Q: What does DFT-LDA give for a 2D sheet of Mn3PtS8 (manganese platinum sulfide) (R-3m) (2-layer-thick film)?
A: The largest local magnetic moment (spin contribution) is 2.954 Bohr magnetons.

Task: estimate the HSE03 result for vanadium-site Hf (Hf_V) in paramontroseite vanadium dioxide (on 1 of 8 sublattice sites) (remark: doubtful: the cells may differ in a second way, such as a distortion that only some of them made, so their differences needn't come from the stated change).
Answer: largest local magnetic moment (spin contribution) 1.125 Bohr magnetons